{"formula": "Hf6BSb2", "sg": "P-62m", "case": "(10-10) surface", "xc": "r2SCAN", "surface energy γ [J/m²]": 1.68}